Task: estimate the rev-vdW-DF2 result for the (100) surface of YNbSn in P4/nmm (6.2 Å film) (remark: doubtful).
Answer: DOS within ~0.2 eV of E<sub>F</sub> 1.235 states/eV per atom

Q: What does HISS give for hexagonal VHf<sub>6</sub>As<sub>2</sub> in P-62m, hexagonal?
A: The DOS within ~0.2 eV of E<sub>F</sub> is 0.557 states/eV per atom.

Q: What does WC give for trigonal Ni<sub>2</sub>LaMgSi<sub>2</sub> in P-3m1, trigonal?
A: The DOS within ~0.2 eV of E<sub>F</sub> is 0.635 states/eV per atom.

Q: What does HSEsol give for the (010) surface of AgCuNiSn in Ama2 (8.9 Å film) (remark: doubtful)?
A: The DOS within ~0.2 eV of E<sub>F</sub> is 0.343 states/eV per atom.

Task: estimate the DFT-r2SCAN result for tetragonal W<sub>2</sub>NbSi<sub>6</sub> in I4/mmm, tetragonal.
Answer: DOS within ~0.2 eV of E<sub>F</sub> 0.202 states/eV per atom

Task: estimate the DFT (LDA) result for cubic Al<sub>12</sub>Ti(001) in Im-3, cubic (3.8 Å film).
Answer: DOS within ~0.2 eV of E<sub>F</sub> 0.721 states/eV per atom

Q: What does HSEsol give for tetragonal Pd<sub>2</sub>UGe<sub>2</sub> in I4/mmm, tetragonal (remark: not the ground state)?
A: The DOS within ~0.2 eV of E<sub>F</sub> is 0.617 states/eV per atom, the spin polarisation of the electronic states near the Fermi level is 13.33 % and the maximum local spin moment is 2.517 μB.
In the lab, it shows an ordered moment of 2 μB (ThCr2Si2 type, for U).

Q: What does SCAN+rVV10 give for the (10-10) surface of La3BiSe2 in P-3m1 (15.2 Å film)?
A: The DOS within ~0.2 eV of E<sub>F</sub> is 0.535 states/eV per atom.

Q: What does SCAN+rVV10 give for a (100) film of SrMgPd (about 8 Å thick, with Au for the outermost Pd) (remark: doubtful)?
A: The DOS within ~0.2 eV of E<sub>F</sub> is 0.520 states/eV per atom.

Task: estimate the BEEF-vdW result for tetragonal SnLaSe(100) in P4/nmm, tetragonal (12.5 Å film).
Answer: DOS within ~0.2 eV of E<sub>F</sub> 0.602 states/eV per atom

Task: estimate the DFT-r2SCAN result for tetragonal Sn<sub>2</sub>Fe<sub>4</sub>U(100) in P4<sub>2</sub>/mnm, tetragonal (10.6 Å film) (remark: doubtful).
Answer: DOS within ~0.2 eV of E<sub>F</sub> 0.857 states/eV per atom, spin polarisation of the electronic states near the Fermi level -36.44 % and maximum local spin moment 2.932 μB

Q: What does DFT (LDA) give for a 2D slab of trigonal HfSeTe in P-3m1, trigonal (5 layers)?
A: The DOS within ~0.2 eV of E<sub>F</sub> is 0.204 states/eV per atom.